Simulation summary

In substituting for Nb in NbTe4 (C2/c) (1 in 6) was studied in hybrid DFT (HSE06) (remark: doubtful: it includes the strain energy of another functional's geometry), where its substitution energy equals 2.45 eV.